Task: estimate the HSE06@PBE result for Y$_{2}$GeSiO$_{7}$ in #8 ((010)-plane biaxial strain: +0.5%).
Answer: calculated E$_{gap}$ 6.1 eV

Task: estimate the GFN1-xTB (tight binding) result for GeSi$_{2}$N$_{4}$ in #6.
Answer: mean atomic volume 12 A^3/atom

Task: estimate the HSE06@PBE result for Pb$_{2}$Hg$_{2}$S$_{3}$Se in #156 (at 3 gigapascals) (remark: doubtful: the step to a band edge, which was taken from another method's bands, may not hold here).
Answer: calculated E$_{gap}$ 1.1 eV

Task: estimate the MACE-MPA-0 (machine-learned potential) result for ZrSiO$_{4}$ in #14.
Answer: formation energy from the elements -3.0 eV atom⁻¹
When ZrSiO4 (zircon, I41/amd) is measured, the formation enthalpy is -2033.4 kJ/mol, or -3.5125 eV/atom (298 K).

Task: estimate the HSE06@PBE result for a sheet of Mo2SSe3 (+3.2% uniaxial strain along a shortest lattice vector) (remark: doubtful).
Answer: VBM depth below vacuum 5.4 eV

Task: estimate the PET-OMat-S (machine-learned potential) result for K4CuAs2 in R-3m.
Answer: bulk modulus 15 GPa

Q: What does HSEsol give for WMo$_{3}$Se$_{8}$ in #187?
A: The calculated smallest direct gap is 1.683 eV.

Q: What does PET-MAD-S 1.6 (machine-learned potential) give for TaNbO$_{5}$ in #31 (-1.5% [001] uniaxial strain)?
A: The mean atomic volume is 14 A^3/atom.